Computed values

PdRb2Cl2FBr in Amm2, #38 by DFT (r2SCAN) (remark: doubtful: the cell and its end members may not have kept one structure) → ΔE_mix vs. Amm2 Rb2PdF3Br and Amm2 Rb2PdCl3Br 12.02 meV/atom